r2SCAN+rVV10 run on TlBi3O4Br2 (No. 123) finished: ρ_calc = 8.59 g/cm^3, E_compound − E_competing phases = 0 meV atom⁻¹, atomisation energy per atom = 3.71 eV per atom
HSE06 run on PSI (No. 14) finished: theoretical band gap = 2.62 eV
r2SCAN+U run on BeMnO3 (No. 12) finished: elastic shear modulus = 127 GPa, Young's modulus E = 314 GPa
r²SCAN run on CaBe2Ge2-type SrPd2Sb2 finished: bulk elastic modulus = 84 GPa